According to r²SCAN+rVV10, a Cl atom (bonded to 3 Mo of the surface) of reacted TaCl5 (split into Cl4Ta (on Mo and O) and Cl (on Mo)) on Mo(110), with half a layer of O in threefold hollows (2×1) (coverage 0.89 per nm²) (remark: other products may be lower) has a d_min(Cl_ads–Mo_surf) of 2.48 Å, a longest Cl–Mo bond length to the surface of 2.59 Å and a vertical offset Δz from the highest non-H atom of the pre-adsorption surface of 0.8 Å.